Calculated properties

| Compound | Symmetry | System | Functional | Remark | Total magnetic moment per cell [μ_B] | Largest atomic spin magnetic moment [μ_B] |
|---|---|---|---|---|---|---|
| CdTe | - | rhenium replacing cadmium, on 1 of 16 sublattice sites | BLYP+U | doubtful | 0.749 | 0.405 |
| Sn2Cu3Ni3 | Pmmm | cobalt replacing copper (next to 2 Cu, 6 Ni and 4 Sn), on 1 of 12 sublattice sites | DFT-PBEsol | doubtful | 0.424 | 0.336 |
| NiCl2 | P63mc | Sb substituting for Ni, 1 in 18 | DFT-r2SCAN | - | 33 | 1.593 |
| AlCd2LiSe4 | I-4 | tin replacing aluminum, on 1 of 5 sublattice sites | mTASK | - | 1 | 0.181 |
| ordered In0.75Ga0.25N | P-4m2 | neutral interstitial nitrogen, supercell of 32 atoms | DFT-r2SCAN | - | 1.074 | 0.275 |
| Al2Ga5As6Sb | R3m | neutral missing gallium atom (site 5 of 5), supercell of 42 atoms | DFT-r2SCAN | doubtful | 0.250 | 0.048 |
| YKSiS4 | P2_1 | hafnium replacing yttrium, on 1 of 4 sublattice sites | DFT-r2SCAN | - | 1 | 0.482 |
| ZnSiO3 | Ibam | cobalt replacing zinc, on 1 of 8 sublattice sites | DFT-r2SCAN | - | 3 | 2.550 |